- VPt3Te8 in P-3m1, neutral Pt vacancy (site 2 of 2), 36-atom cell: rVV10 mean outward relaxation of the nearest neighbours around the defect 0.002 Å, largest displacement magnitude among host-lattice atoms 0.111 Å
- Zr4ZnO2 in P21/m, neutral Zn vacancy, 28-atom cell: r²SCAN mean outward relaxation of the nearest neighbours around the defect -0.114 Å, largest displacement magnitude among host-lattice atoms 0.224 Å
- Al₃AsGa₃P₅ in P2, neutral Ga-on-P antisite (site 1 of 3), cell size N_atoms = 24: r²SCAN mean outward relaxation of the nearest neighbours around the defect 0.091 Å, largest displacement magnitude among host-lattice atoms 0.123 Å
- As₂Cu₃Fr₃ in R3̄m, neutral Cu monovacancy, cell size N_atoms = 32: r²SCAN mean outward relaxation of the nearest neighbours around the defect -0.014 Å, largest displacement magnitude among host-lattice atoms 0.423 Å
- AsAuS₄ in P1̄, neutral Au-on-S antisite (site 3 of 4), cell size N_atoms = 36: r2SCAN+D3(BJ) mean outward relaxation of the nearest neighbours around the defect -0.152 Å, largest displacement magnitude among host-lattice atoms 0.474 Å
- Ge₃Si₂Sn in Cc, neutral Sn monovacancy, cell size N_atoms = 36: r²SCAN mean outward relaxation of the nearest neighbours around the defect -0.228 Å, largest displacement magnitude among host-lattice atoms 0.513 Å
- Hf₃Mg₃Zr in P6₃/m, neutral Zr-on-Mg antisite, cell size N_atoms = 28: r²SCAN mean outward relaxation of the nearest neighbours around the defect -0.002 Å, largest displacement magnitude among host-lattice atoms 0.067 Å
- As₇GaIn₇P in P1, neutral In monovacancy (site 3 of 7), cell size N_atoms = 32: r²SCAN mean outward relaxation of the nearest neighbours around the defect -0.133 Å, largest displacement magnitude among host-lattice atoms 0.462 Å
- Ag₂CaZn₂ in I4/mmm, neutral Zn monovacancy, cell size N_atoms = 25: r²SCAN mean outward relaxation of the nearest neighbours around the defect -0.073 Å, largest displacement magnitude among host-lattice atoms 0.096 Å
- MnNiSe₂ in P3̄m1, neutral Se-on-Ni antisite, cell size N_atoms = 36: r²SCAN mean outward relaxation of the nearest neighbours around the defect 0.112 Å, largest displacement magnitude among host-lattice atoms 0.164 Å
- CoIr₂Pt in R3m, neutral Ir monovacancy (next to 9 Ir and 3 Pt), cell size N_atoms = 36: r²SCAN mean outward relaxation of the nearest neighbours around the defect -0.038 Å, largest displacement magnitude among host-lattice atoms 0.069 Å
- Fe3Co4Pt2Ni in P4mm, neutral Ni vacancy, 40-atom cell: r²SCAN (remark: doubtful: the result may have an error that comes from the set-up or the analysis) mean outward relaxation of the nearest neighbours around the defect -0.046 Å
- Hf₂N₄Zr₃ in P3̄m1, neutral Zr monovacancy (3-fold site), cell size N_atoms = 36: r²SCAN mean outward relaxation of the nearest neighbours around the defect 0.080 Å, largest displacement magnitude among host-lattice atoms 0.114 Å
- Al₄Ga₄N₇P in Cm, neutral P-on-Ga antisite (site 3 of 4), cell size N_atoms = 32: r²SCAN mean outward relaxation of the nearest neighbours around the defect -0.288 Å, largest displacement magnitude among host-lattice atoms 0.492 Å
- Br₂CrFIn in P4/mmm, neutral In-on-Cr antisite, cell size N_atoms = 30: r²SCAN mean outward relaxation of the nearest neighbours around the defect 0.289 Å, largest displacement magnitude among host-lattice atoms 0.289 Å
- AlMoPd₆ in P4/mmm, neutral Al monovacancy, cell size N_atoms = 32: GGA-PBEsol mean outward relaxation of the nearest neighbours around the defect 0.010 Å, largest displacement magnitude among host-lattice atoms 0.056 Å
- AuCsI₄O₁₂ in C2, neutral I monovacancy (site 1 of 2), cell size N_atoms = 36: GGA-PBEsol mean outward relaxation of the nearest neighbours around the defect -0.260 Å, largest displacement magnitude among host-lattice atoms 2.215 Å
- Ge4SSe3 in Pc, neutral Se-on-S antisite, 32-atom cell: r2SCAN+rVV10 mean outward relaxation of the nearest neighbours around the defect 0.078 Å, largest displacement magnitude among host-lattice atoms 0.084 Å
- BiNbTi₆ in Amm2, neutral Ti monovacancy (site 2 of 4), cell size N_atoms = 32: r²SCAN (remark: doubtful: the result may have an error that comes from the set-up or the analysis) mean outward relaxation of the nearest neighbours around the defect -0.112 Å
- triple perovskite barium cobalt tantalate, neutral Co-on-Ta antisite, cell size N_atoms = 30: GGA-PBEsol mean outward relaxation of the nearest neighbours around the defect -0.016 Å, largest displacement magnitude among host-lattice atoms 0.228 Å
- Cu₉In₂Mg in C2/m, neutral Cu monovacancy (site 1 of 3), cell size N_atoms = 36: r²SCAN mean outward relaxation of the nearest neighbours around the defect -0.039 Å, largest displacement magnitude among host-lattice atoms 0.048 Å
- Al₃Nb₂Ni in P6₃/mmc, neutral Al monovacancy, cell size N_atoms = 36: r²SCAN mean outward relaxation of the nearest neighbours around the defect -0.028 Å, largest displacement magnitude among host-lattice atoms 0.138 Å
- La2Ni in C2/m, neutral Ni vacancy, 30-atom cell: GGA-PBEsol mean outward relaxation of the nearest neighbours around the defect -0.023 Å, largest displacement magnitude among host-lattice atoms 0.165 Å
- MoTa₃W₂ in Pm, neutral Ta monovacancy (next to 5 Ta and 3 W), cell size N_atoms = 36: r²SCAN mean outward relaxation of the nearest neighbours around the defect -0.083 Å, largest displacement magnitude among host-lattice atoms 0.141 Å